Calculated properties

[DFT-HSE06] tetragonal Ba4Sc2Hf2O11 in #123: average volume per atom = 15.1 Å3/atom
[DFT-r2SCAN] hexagonal La3TaS7 in #173: average volume per atom = 25.3 Å3/atom
[DFT-r2SCAN] tetragonal Ti2CO in #141: average volume per atom = 10.0 Å3/atom
[DFT-r2SCAN] trigonal AgMn2Si2Te6 in #163: average volume per atom = 27.5 Å3/atom
[DFT-r2SCAN] monoclinic Pb2Ti4O9F2 in #12: average volume per atom = 12.4 Å3/atom
[r2SCAN+U+rVV10] orthorhombic Cu2Si2O5 in #37: average volume per atom = 14.7 Å3/atom
[HSEsol] tetragonal Mg3ZnS4 in #121: average volume per atom = 21.6 Å3/atom
[DFT-r2SCAN] rhombohedral NiPt2Ag in #166: average volume per atom = 14.8 Å3/atom
[DFT-r2SCAN] monoclinic Zr4Pt13Au3 in #12: average volume per atom = 16.4 Å3/atom
[DFT-r2SCAN] monoclinic Cs3Ir8O16 in #12: average volume per atom = 17.4 Å3/atom
[DFT-PBEsol] trigonal TiNbMo in #156: average volume per atom = 16.2 Å3/atom
[r2SCAN+rVV10] monoclinic Na2AsSe2S in #12: average volume per atom = 25.5 Å3/atom